Nb6BiSb in Pm-3
functional: DFT-r2SCAN
polycrystalline longitudinal sound velocity: 5.358 km/s
speed of sound (shear waves, polycrystal): 2.857 km/s
Debye temperature from elastic constants: 357.6 K

fluorite-type AuIn2, +1.5% uniaxial strain along [110], other dimensions held
functional: optB88-vdW
density of states within about 0.2 eV of the Fermi energy: 0.356 states/eV per atom
average Fermi velocity: 11.80 10⁵ m/s
E_strain: 1.472 meV/atom
uniaxial stress (tension positive): 1.166 GPa

CoTeI in Pmmn
functional: optB88-vdW
density of states within about 0.2 eV of the Fermi energy: 0.454 states/eV per atom

CaMg2Sb2 in P-3m1, +2% biaxial strain in the (0001) plane
functional: DFT-PBEsol
E_strain: 6.370 meV/atom
average in-plane stress (tensile positive): 1.795 GPa